First-principles data

Calculations on Y3SiC (Pm-3m) with PET-OMat-S (machine-learned potential) yield a lowest optical phonon at the zone centre (negative if imaginary) of 126.1 cm⁻¹.

Calculations on Ru3Ir4 (I4/mmm) with DFT (r2SCAN) yield a density of 18.18 g/cm³, a mean distance to the nearest neighbour of 2.688 Å, a lattice constant a of 2.703 Å, a lattice constant c of 26.79 Å and a mean distance from the Ru site to its 12 nearest neighbours of 2.693 Å.

Calculations on CaIrO3-type MgSiO3 (+2.4% uniaxial strain along [100]) with DD-RSH-CAM yield a calculated band gap of 8.61 eV. Measurements on unstrained MgSiO3 (enstatite, Pbca) find a band gap of 8.8 eV (300 K, normal-incidence specular reflectance).

Calculations on CsHgInCl6 (P312) with DFT (PBEsol) (remark: without LO-TO splitting) yield a highest zone-center phonon frequency of 260 cm⁻¹.

Calculations on Sc2ZrNiCu2Ga3 (Ima2) with HISS yield a calculated band gap of 0.00 eV.

Calculations on Nb2MoSiGe5 (C2) with DFT (LDA) yield a density of states within about 0.2 eV of the Fermi level of 0.377 states/eV per atom.

With DFT (r2SCAN), we obtain for C4H10Cl2N10Zn (C2/c) (at 12 GPa) (remark: doubtful) a mean electron effective mass of 4.06 electron masses.

Calculations on FeNi2Ga (Fm-3m) (spins parallel) with DFT (PBEsol) yield a volume of 11.4 Å³ per atom.